Computed values

compound & symmetry & case & theory & remark & result \\
\hline
anti-K2NiF4-type Ca$_{4}$As$_{2}$O & - & - & DFT (PBEsol) & - & reciprocal of the direction-averaged inverse hole effective mass 0.429 m_e \\
BiSb$_{3}$SeTe$_{5}$ & - & sheet, +2% uniaxial strain in its plane, at right angles to a shortest lattice vector & r2SCAN meta-GGA & - & reciprocal of the direction-averaged inverse hole effective mass 0.457 m_e; strain-induced change in total energy 2.032 meV atom⁻¹; uniaxial membrane stress (negative in compression) 1.004 N/m \\
PbHg$_{4}$S$_{5}$ & I-4m2, tetragonal & - & r2SCAN meta-GGA & - & reciprocal of the direction-averaged inverse hole effective mass 0.215 m_e \\
BeCd5Te6 & P3m1 & -2.4% biaxial strain in the (11-20) plane & r2SCAN meta-GGA & - & reciprocal of the direction-averaged inverse hole effective mass 0.310 m_e; strain-induced change in total energy 7.985 meV atom⁻¹; direction-averaged in-plane stress σ$_{ip}$ (positive for tension) -1.481 GPa \\
C$_{4}$H$_{8}$N$_{3}$O$_{4}$P & P1, triclinic & at 4.5 GPa & DFT-LDA & doubtful & reciprocal of the direction-averaged inverse hole effective mass 3.199 m_e \\
ordered YSc$_{0.5}$In$_{0.5}$N$_{2}$ & Cmmm, orthorhombic & - & r2SCAN meta-GGA & - & reciprocal of the direction-averaged inverse hole effective mass 0.420 m_e; G$_{H}$ 119.0 GPa; modulus of elasticity (Hill average) 291.9 GPa; Poisson's ratio from the Hill-averaged bulk and shear moduli 0.227; polycrystalline longitudinal elastic wave velocity v$_{l}$ 7.446 km s⁻¹ \\
CaZn$_{2}$O$_{3}$ & P3m1, trigonal & at 6 GPa & DFT (PBEsol) & doubtful & reciprocal of the direction-averaged inverse hole effective mass 1.163 m_e \\
PbBi$_{2}$S$_{4}$ & R-3m, rhombohedral & - & AK13 & - & reciprocal of the direction-averaged inverse hole effective mass 0.622 m_e \\
CdZn$_{5}$Se$_{4}$Te$_{2}$ & P31m, trigonal & -1.6% biaxial strain in the (0001) plane & r2SCAN meta-GGA & - & reciprocal of the direction-averaged inverse hole effective mass 0.296 m_e; strain-induced change in total energy 5.176 meV atom⁻¹; direction-averaged in-plane stress σ$_{ip}$ (positive for tension) -1.956 GPa \\
Cu$_{2}$MgCl$_{4}$ & Aem2, orthorhombic & - & DFT (PBEsol) & doubtful & reciprocal of the direction-averaged inverse hole effective mass 1.573 m_e \\
CaBiO$_{2}$Br & C2/m, monoclinic & - & DFT (PBEsol) & - & reciprocal of the direction-averaged inverse hole effective mass 1.683 m_e \\
C$_{9}$H$_{3}$BCl$_{4}$F$_{2}$N$_{2}$ & P-1, triclinic & - & rVV10 & doubtful & reciprocal of the direction-averaged inverse hole effective mass 2.881 m_e \\
Mg$_{2}$SiO$_{4}$ & Cmc2$_{1}$, orthorhombic & - & r2SCAN meta-GGA & doubtful & reciprocal of the direction-averaged inverse hole effective mass 1.330 m_e \\
ScInAlN$_{3}$ & P3m1, trigonal & +1.2% uniaxial strain along [0001] & r2SCAN meta-GGA & - & reciprocal of the direction-averaged inverse hole effective mass 0.559 m_e; strain-induced change in total energy 0.870 meV atom⁻¹; axial stress under uniaxial loading (tensile positive) 1.927 GPa \\
K$_{2}$TeI$_{2}$Br$_{2}$ & Pmmn, orthorhombic & - & r2SCAN meta-GGA & doubtful & reciprocal of the direction-averaged inverse hole effective mass 3.326 m_e \\
Zr$_{2}$SnS$_{2}$Se$_{4}$ & P3m1, trigonal & - & rev-vdW-DF2 & doubtful: the gap is so narrow that the bands may be inverted & reciprocal of the direction-averaged inverse hole effective mass 0.266 m_e \\
Pb$_{2}$Zn$_{3}$SnS$_{6}$ & P3m1, trigonal & - & r2SCAN meta-GGA & doubtful: it relaxed to a cell whose proportions differ from the given one's by over 8% & reciprocal of the direction-averaged inverse hole effective mass 1.315 m_e \\
Sr2LaTaO6 & C2/m & -3% biaxial strain in the (001) plane, other dimensions held & DFT (PBEsol) & - & reciprocal of the direction-averaged inverse hole effective mass 3.112 m_e; strain-induced change in total energy 25.71 meV atom⁻¹; direction-averaged in-plane stress σ$_{ip}$ (positive for tension) -9.374 GPa \\
ordered In$_{0.5}$Al$_{0.5}$S & C2/c, monoclinic & - & MGGAC & - & reciprocal of the direction-averaged inverse hole effective mass 0.204 m_e \\
Cs$_{2}$SrSnGeTe$_{4}$ & Cm, monoclinic & on the lattice of Cs2SrSnGeSe4 & r2SCAN meta-GGA & - & reciprocal of the direction-averaged inverse hole effective mass 0.430 m_e \\
CsCN & Pmmn, orthorhombic & - & r2SCAN meta-GGA & doubtful & reciprocal of the direction-averaged inverse hole effective mass 2.373 m_e \\
OsTlBr6 & R-3m & -0.75% uniaxial strain along [11-20] & DFT (PBEsol) & doubtful & reciprocal of the direction-averaged inverse hole effective mass 1.180 m_e \\
C$_{8}$H$_{8}$N$_{18}$O$_{8}$ & P-1, triclinic & - & r2SCAN+D4 & - & reciprocal of the direction-averaged inverse hole effective mass 5.009 m_e \\
LiGeBiTe$_{3}$ & P3m1, trigonal & - & DFT-LDA & - & reciprocal of the direction-averaged inverse hole effective mass 0.264 m_e; G$_{H}$ 24.33 GPa; modulus of elasticity (Hill average) 60.94 GPa; C11 80.27 GPa; C12 22.51 GPa \\